Simulation summary

Ca$_{2}$LaBiO$_{6}$ (space group C2/m, No. 12) by PBEsol → electron effective mass 0.56 m_e
Mn$_{2}$IrGe (space group P4/mmm, No. 123) by HSE06 → density of states within about 0.2 eV of the Fermi level 0.348 states/eV per atom, spin polarisation near the Fermi level -13.53 %, shear modulus (Hill average) 66.71 GPa, Young's modulus (Hill average) 172.1 GPa, elastic constant C11 180.1 GPa, elastic constant C12 97.13 GPa